Sr2MnO4 in P21/c, No. 14 was studied in r²SCAN+U, where its electrons per atom (filled shells, Mn 3d) equals 4.9, its band centre from the valence band top (filled shells, Mn 3d) equals -4.22 eV, its electrons per atom (filled shells, O 2p) equals 5.1 and its band centre from the valence band top (filled shells, O 2p) equals -3.23 eV. Within DFT (r2SCAN), Sc5HfAl4 in P4/mmm, No. 123 is found to have an electrons per atom (filled shells, Sc 3d) of 1.9, a band centre from the Fermi level (filled shells, Sc 3d) of -1.65 eV, an electrons per atom (filled shells, Hf 5d) of 3.1, a band centre from the Fermi level (filled shells, Hf 5d) of -1.09 eV, an electrons per atom (filled shells, Al 3p) of 2.4 and a band centre from the Fermi level (filled shells, Al 3p) of -2.58 eV. La4GeSb in P21/m, No. 11 was studied in DFT (r2SCAN), where its electrons per atom (filled shells, La 5d) equals 2.1, its band centre from the Fermi level (filled shells, La 5d) equals -1.39 eV, its electrons per atom (filled shells, La 4f) equals 0.1, its band centre from the Fermi level (filled shells, La 4f) equals -1.17 eV, its electrons per atom (filled shells, Ge 4s) equals 1.4 and its band centre from the Fermi level (filled shells, Ge 4s) equals -7.72 eV. Na2SiS3 in P21/c, No. 14 was studied in DFT (r2SCAN), where its electrons per atom (filled shells, Si 3p) equals 2.2, its electrons per atom (filled shells, S 3p) equals 4.9 and its band centre from the valence band top (filled shells, S 3p) equals -1.67 eV. Ta2VW in Fm-3m, No. 225 was studied in DFT (r2SCAN), where its electrons per atom (filled shells, Ta 5d) equals 4.0, its band centre from the Fermi level (filled shells, Ta 5d) equals -2.17 eV, its electrons per atom (filled shells, V 3d) equals 3.8, its band centre from the Fermi level (filled shells, V 3d) equals -1.61 eV, its electrons per atom (filled shells, W 5d) equals 5.1 and its band centre from the Fermi level (filled shells, W 5d) equals -2.09 eV. SrTiO3 in P63/mmc, No. 194 was studied in DFT (r2SCAN), where its electrons per atom (filled shells, Ti 3d) equals 2.0, its band centre from the valence band top (filled shells, Ti 3d) equals -3.51 eV, its electrons per atom (filled shells, O 2p) equals 5.1 and its band centre from the valence band top (filled shells, O 2p) equals -2.39 eV. KRh(SeO4)2 in R-3, No. 148 was studied in DFT (r2SCAN), where its electrons per atom (filled shells, K 3p) equals 6.0, its band centre from the valence band top (filled shells, K 3p) equals -12.05 eV, its electrons per atom (filled shells, Rh 4d) equals 7.2, its band centre from the valence band top (filled shells, Rh 4d) equals -2.04 eV, its electrons per atom (filled shells, Se 4p) equals 1.4 and its band centre from the valence band top (filled shells, Se 4p) equals -6.69 eV. Fe2IrGa in F-43m was studied in DFT (r2SCAN), where its electrons per atom (filled shells, Ga 4p) equals 2.7 and its band centre from the Fermi level (filled shells, Ga 4p) equals -4.32 eV. Sr2ZnSnN in P21/m, No. 11 was studied in r²SCAN+rVV10, where its electrons per atom (filled shells, N 2p) equals 4.8 and its band centre from the Fermi level (filled shells, N 2p) equals -1.71 eV. Within r²SCAN+rVV10, GaSb2Te2Cl4 in P-1, No. 2 is found to have an electrons per atom (filled shells, Ga 4s) of 0.9, a band centre from the valence band top (filled shells, Ga 4s) of -9.84 eV, an electrons per atom (filled shells, Ga 4p) of 1.5, an electrons per atom (filled shells, Sb 5s) of 1.9, a band centre from the valence band top (filled shells, Sb 5s) of -8.82 eV and an electrons per atom (filled shells, Sb 5p) of 2.7. Sr2IrZn3Ga4 in P-4m2, No. 115 was studied in DFT (r2SCAN), where its electrons per atom (filled shells, Ir 5d) equals 8.2, its band centre from the Fermi level (filled shells, Ir 5d) equals -2.50 eV, its electrons per atom (filled shells, Zn 3d) equals 9.9, its band centre from the Fermi level (filled shells, Zn 3d) equals -7.62 eV, its electrons per atom (filled shells, Ga 4s) equals 1.4 and its band centre from the Fermi level (filled shells, Ga 4s) equals -6.45 eV. Within DFT (r2SCAN), Y3Ni2Sn4 in C2/m, No. 12 is found to have an electrons per atom (filled shells, Y 4d) of 2.1, a band centre from the Fermi level (filled shells, Y 4d) of -2.28 eV, an electrons per atom (filled shells, Ni 3d) of 8.9, a band centre from the Fermi level (filled shells, Ni 3d) of -1.80 eV, an electrons per atom (filled shells, Sn 5s) of 1.4 and a band centre from the Fermi level (filled shells, Sn 5s) of -7.77 eV. Within DFT (r2SCAN), Sr2RhPdIn4 in Amm2, No. 38 is found to have an electrons per atom (filled shells, In 5p) of 2.3 and a band centre from the Fermi level (filled shells, In 5p) of -2.48 eV. Within DFT (r2SCAN), Li2NpPuN4 in I-4m2, No. 119 is found to have an electrons per atom (filled shells, Pu 5f) of 4.9, a band centre from the valence band top (filled shells, Pu 5f) of -1.68 eV, an electrons per atom (filled shells, N 2p) of 3.8 and a band centre from the valence band top (filled shells, N 2p) of -2.95 eV. Mg3Ag in P63/mmc, No. 194 was studied in DFT (r2SCAN), where its electrons per atom (filled shells, Ag 4d) equals 9.9 and its band centre from the Fermi level (filled shells, Ag 4d) equals -5.28 eV. Within DFT (r2SCAN), KLiMoO4·H2O in Pbca is found to have an electrons per atom (filled shells, K 3p) of 6.0, a band centre from the valence band top (filled shells, K 3p) of -10.71 eV, an electrons per atom (filled shells, Mo 4d) of 3.4, a band centre from the valence band top (filled shells, Mo 4d) of -3.05 eV, an electrons per atom (filled shells, O 2p) of 4.9 and a band centre from the valence band top (filled shells, O 2p) of -1.60 eV.